Compound, Symmetry, Case, Functional, Remark, Result
substrate-free film of 6 cation layers cut parallel to (10-10) from a wurtzite-type ZnO crystal (P63mc), -, "ε∥ = -2% (biaxial), no surface passivation", r2SCAN+rVV10, not checked against measurements, mean bond distance from surface O to its 3 nearest-neighbor cations 1.89 Å; ⟨q_Bader⟩ of surface O_3c -1.21 e; mean bond distance from surface O to its 4 nearest-neighbor cations 1.94 Å; ⟨q_Bader⟩ of surface O_4c -1.25 e
WSi2, "I4/mmm, tetragonal", "freestanding [110]-oriented nanowire, 1.26 nm in diameter,, W14Si28 per period, 42 atoms in total", PBEsol on rescaled r2SCAN geometries, "functionals differ widely on its moments; its moments gain little, and may vanish with more k-points", density of states at the Fermi level 0.609 states/(eV atom)
single Mo adatom on Si(100)-(2×1):Cl (1 Cl per Si dimer atom), -, -, PBEsol, "the same calculation in r2SCAN+rVV10 missed its lab check on metal adatoms; the adatom is metastable, as it's lower once it enters or rearranges the surface; it lies within the top layers, so is no ordinary adatom", atomic adsorption energy with respect to the isolated atom (negative means binding) -4.551 eV
the reaction WCl3* → WCl2* + Cl* on W(110), -, -, r2SCAN+rVV10//rev-vdW-DF2, "the same calculation in rev-vdW-DF2 missed its lab check; the barrier may be far too high, as the path may not begin at the reactant's lowest pose; further bonds break past the saddle", activation energy from the adsorbed reactant 0.47 eV
the gas-phase ion-pair formation e⁻ + GeF(OH) → GeF⁺ + OH⁻ + e⁻, -, -, CCSD(T)//ωB97X-D3(BJ), not checked against measurements, 0 K thermochemical threshold energy 10.37 eV
MoH2(cyclo[CCHCHCHCH])Cp adsorbed on Mo(110), -, -, RPBE//rev-vdW-DF2, the same calculation in rev-vdW-DF2 missed its lab check, "E_form (ref. Mo(s), CH4(g), H2(g)) 10.44 eV"
a-In–Ga–Zn–O with cation ratio In:Ga:Zn = 5:1:6, -, "O atom (bonded to 2 In and 2 Zn at 1.99 to 2.36 Å), non-defective cell, melt-quench realization 4", r2SCAN, such values missed their lab check; a learned potential made the glass, nuclear quadrupole coupling constant C_Q of ¹⁷O 3.20 MHz; EFG tensor asymmetry 0.56
H_i near the pseudomorphic Si0.5Ge0.5/Si(001) interface, -, "site 1.4 Å into the Si0.5Ge0.5 layer from interface 1, +1 charge state bonded to 1 Ge + 1 Si, -1 charge state bonded to 1 Si", r2SCAN, one site in one model; one charge is only metastable; the same calculation in HSE06 missed its lab check, "E(0/-1) − EV, with EV of Si0.5Ge0.5 -0.16 eV"
pair of neutral He and Cd atoms in vacuum, -, "spin-polarized (unrestricted), lowest state found", scalar-relativistic r2SCAN, -, Nα − Nβ at R = 0.07 Å 2; Nα − Nβ at R = 0.1 Å 2; Nα − Nβ at R = 0.125 Å 2; Nα − Nβ at R = 0.15 Å 2; Nα − Nβ at R = 0.2 Å 2; Nα − Nβ at R = 0.25 Å 2
gas-phase proton-transfer reaction SiHCl3 + (CH3)2NNH2 → SiHCl2NHN(CH3)2 + HCl, -, -, ωB97X-D3(BJ), -, reacting Si-Cl bond length in reactant 1 2.03 Å; BO_Mayer(Si–Cl) of the reacting bond in reactant 1 1.22; q_Hirshfeld(Si) in the first reactant 0.35 e; separation between the H and N atoms of the second reactant's reacting bond 1.01 Å; Mayer bond order of the reacting H-N bond in the second reactant 0.99
gaseous Zr(SH)3, -, name: tris(sulfanyl)zirconium, PBE0-D3(BJ)//ωB97X-D3(BJ), not checked against measurements, first vertical ionization energy 7.33 eV; first adiabatic ionization energy 6.96 eV; EA_vert 1.07 eV; adiabatic electron affinity (rearranged anion) 3.21 eV; vertical detachment energy of the isomerized anion 4.54 eV
4-layer stack of InSe in AbbA CaaC BccB CbbC stacking, -, "stacking written from the bottom layer up, anion sites capitalized", r2SCAN+rVV10, -, lattice constant (fixed at the monolayer value) 4.005 Å
an O vacancy near the interface of amorphous HfO2 on amorphous SiO2, -, "1.5 Å into the amorphous SiO2 from interface 1, total charge +2, reaction: H in the O vacancy + H on a nearby anion → the vacancy + H2", HISS + transition-state theory with a kT/h prefactor, "one path at one site in one model; more than one step, with one saddle converged; not checked against measurements", base-10 logarithm of the reverse rate constant (s⁻¹) including zero-point energy at 125 °C -5.7; base-10 logarithm of the reverse rate constant (s⁻¹) including zero-point energy at 400 °C 2.1
gaseous SnF3I, -, name: trifluoroiodotin, r2SCAN-D4//ωB97X-D3(BJ), "not checked against measurements; probably a little low, as the bonds to iodine come out too short", EA_vert 1.51 eV; vertical electron detachment energy of the anion 3.63 eV
"fluorinated rutile SnO2(110), with 4.7 terminal F and 4.7 bridging F per nm²", -, "etch step *SnF + HF(g) → *SnF-F + H (on 1 O) (HF splitting its H-F bond), 1.29 nm² slab model", r2SCAN+rVV10, sensitive to the slab's thickness; charges from the smooth valence density, summed Bader partial charge of the atoms supplied by the gas (transition state) -0.02 e; total Bader charge of the gas-derived atoms in the adsorbed product state 0.02 e
unsupported 8-cation-layer (011) slab cleaved from ferroelectric o-HfO2 (Pca21), -, "polar axis along c, 3 HCl adsorbed on each surface per 37 Å² cell", r2SCAN+rVV10, not checked against measurements; it may have no barrier to the lower form; only metastable, separation of cation layers 7 and 8 (layer 1 at the face with positive polarization charge) 1.784 Å